Computed values

crystal	system	method	remark	result
0.25 ML O(hcp)/Ru(0001)-(2×2)	C atom (bonded to H, 2 C and Ru; C-C 1.42 to 1.51 Å, C-Ru 2.21 Å; one of 3 alike) of intact adsorbed (benzene)(1,3-cyclohexadiene)ruthenium, adsorbed at an areal density of 0.99/nm²	r2SCAN ΔSCF on r2SCAN+rVV10 geometries	not checked against measurements; the hole is probably overscreened in this small cell	core-level C 1s binding-energy shift (relative to C bonded to H, 2 C and Ru in gaseous Ru(C6H6)(chd), 1.43, 1.52 and 2.16 Å from its heavy neighbours, after adding the adsorbate-free surface's work function) 0.01 eV; final-state (screening) part of the C 1s shift (relative to C bonded to H, 2 C and Ru in gaseous Ru(C6H6)(chd), 1.43, 1.52 and 2.16 Å from its heavy neighbours, after adding the adsorbate-free surface's work function) -1.47 eV
bare cubic TaN(100), distorted	C atom (in C3H10NSi; bonded to 3 H and Si, and to Ta of the surface) of reacted SiMe3(NHSiMe3) (split into C3H10NSi (on Ta) and C3H9Si (on Ta)), coverage 0.65 per nm²	RPBE ΔSCF on r2SCAN+rVV10 geometries	not checked against measurements; the thin slab distorts; the surface is metastable, as it has a lower form; the slab is probably too thin, so it may be 0.4 eV off; other products may be lower	core-level C 1s binding-energy shift (relative to C bonded to 3 H and Si in gaseous SiMe3(NHSiMe3), after adding the adsorbate-free surface's work function) -1.58 eV
hydroxylated monoclinic ZrO2(-111), with 4.5 bridging OH per nm²	C atom (in C7H12NOZr; bonded to 3 H and N; one of 2 alike) of the adsorbed product of the step O-Zr(C5H5)(NMe2)2* + H2O → O-Zr(C5H5)(NMe2)(OH)* + HNMe2 (earlier: ZrCp(NMe2)3 binds at O-H and loses NMe2 as HNMe2), coverage 0.75 per nm²	r2SCAN ΔSCF on r2SCAN+rVV10 geometries	not checked against measurements; the product may have lower forms	carbon 1s binding energy minus that of carbon bonded to 3 hydrogen atoms and one nitrogen atom in gaseous ZrCp(NMe2)3 -0.86 eV; initial-state part of the C 1s shift (relative to C bonded to 3 H and N in gaseous ZrCp(NMe2)3) 0.35 eV; final-state (screening) part of the C 1s shift (relative to C bonded to 3 H and N in gaseous ZrCp(NMe2)3) -1.21 eV
pristine CoSi2(111) terminated by a complete Si–Co–Si triple layer	C atom (bonded to F and 2 C; one of 2 alike) of intact adsorbed hexafluorobutadiene, adsorbed at an areal density of 0.91/nm²	PBEsol ΔSCF on r2SCAN+rVV10 geometries	not checked against measurements; at best metastable, as a reacted form is lower	core-level C 1s binding-energy shift (relative to C bonded to 2 C and F in gaseous C4F6, after adding the adsorbate-free surface's work function) -2.68 eV
clean TiN(100)	C atom (bonded to H and 2 C; one of 2 alike) of intact adsorbed CoCp(CO)2, adsorbed at an areal density of 0.86/nm²	PBEsol ΔSCF on r2SCAN+rVV10 geometries	not checked against measurements; partly dissociated, with a bond stretched by over 18%	core-level C 1s binding-energy shift (relative to C bonded to H, 2 C and Co in gaseous CoCp(CO)2, after adding the adsorbate-free surface's work function) -4.11 eV
low-cristobalite SiO2(101) covered with NH2 at an areal density of 4.9 nm⁻²	C atom (in C3H9Si; bonded to 3 H and Si; one of 3 alike) of the adsorbed product of the step N-H* + SiMe3(NMe2) → N-SiMe3* + HNMe2, adsorbed at an areal density of 0.61/nm²	PBEsol ΔSCF on r2SCAN+rVV10 geometries	not checked against measurements; one of several forms of this termination; the surface is metastable, as it has a lower form; the product may have lower forms	shift in carbon 1s binding energy from its value for C bonded to 3 H and one Si in N,N-dimethyltrimethylsilylamine vapour -1.16 eV
bare Ta(110)	C atom (in C8H10O2Ru; bonded to 3 H and C; one of 2 alike) of the adsorbed product of the step Ru(dmbd)(CO)3 → Ru(dmbd)(CO)2* + CO* (dmbd = 2,3-dimethylbutadiene), coverage 0.81 per nm²	PBEsol ΔSCF on r2SCAN+rVV10 geometries	not checked against measurements; the product may have lower forms; a charge-transfer final state, so the main line may lie higher	core-level C 1s binding-energy shift (relative to C bonded to 3 H and C in gaseous Ru(dmbd)(CO)3, after adding the adsorbate-free surface's work function) -0.98 eV
pristine monoclinic HfO2(-111)	C atom (in C2H6N; bonded to 3 H and N; C-N 1.47 Å) of the adsorbed product of the step SiMe3(NMe2) → SiMe3* + NMe2*, adsorbed at an areal density of 0.76/nm²	HSE06 ΔSCF on r2SCAN+rVV10 geometries	not checked against measurements; the product may have lower forms	shift in carbon 1s binding energy from its value for C bonded to 3 H and one N in N,N-dimethyltrimethylsilylamine vapour -1.13 eV